Computed values

cubic cobalt chromium selenide Co₃CrSe₄ (P4̄3m) by DFT-r2SCAN => dE_g/dP -38.3 meV/GPa, calculated band gap volume deformation potential 1.35 eV, calculated direct-gap volume deformation potential aV 1.28 eV, logarithmic derivative of the magnetic moment with respect to volume 0.66, inverse volume compressibility 35.4 GPa